Computed values

Within PBE+D3(BJ), a (101) slab of Bi2O2S (space group I4/mmm) (film 3.6 angstroms in thickness) is found to have an electron affinity of 3.27 eV. Within DFT (PBEsol), a (10-10) slab of L11 PtCo (film 4.6 angstroms in thickness) is found to have a net moment of 1.20 μB per atom.